According to DFT (r2SCAN), a Rh interstitial defect in Si-I (N↑ − N↓ equivalent to 1 μB at q = 0 and 0 μB at q = -1) (remark: from an extrapolated curve; such barriers missed their lab check, and real ones can be far lower) has a hole capture barrier Eb (classical, CCD, initial charge state q = -1) of 0.16 eV.
According to r2SCAN+rVV10, monoclinic P21/c Hf0.5Zr0.5O2 with 6.25% cation-site Gd doping and 1.56% of O sites vacant for charge compensation (coherent with the (001) plane of the polar phase at -2% biaxial strain, in its own most stable orientation, one SQS supercell (Hf15Zr15Gd2O63)) has an effective coordination number (ECN) of Gd of 6.7, an average bond length of Gd of 2.272 Å, an effective coordination number (ECN) of Hf of 6.5, an average bond length of Hf of 2.105 Å, an effective coordination number (ECN) of Zr of 6.5 and an average bond length of Zr of 2.119 Å.
At the DFT (r2SCAN) level, Si2W [I4/mmm, no. 139] (C11b, tension ∥ [001] plus a constant hydrostatic stress σh = 2 GPa (tensile), other σij relaxed, σ and ε referenced to the state under σh alone) shows a transverse strain ε⊥ orthogonal to [100] and the load under an applied tensile strain of 1% of -0.2 %, a transverse strain ε⊥ orthogonal to [100] and the load under an applied tensile strain of 2.5% of -0.4 %, a transverse strain ε⊥ orthogonal to [100] and the load under an applied tensile strain of 5% of -0.8 % and a transverse strain ε⊥ orthogonal to [100] and the load under an applied tensile strain of 7.5% of -1.2 %.
At the RPBE on r2SCAN geometries level, a Ru dopant on a Si site in Si2Ti [Fddd, no. 70] (element-rich limits at μi = μi(pure element) or where a vacancy formation energy reaches zero, other compounds neglected) (remark: not checked against measurements) shows a solution energy of Ru under Ti-rich conditions, relative to bulk Ru of 0.45 eV and a solution energy of Ru under Si-rich conditions, relative to bulk Ru of 1.22 eV.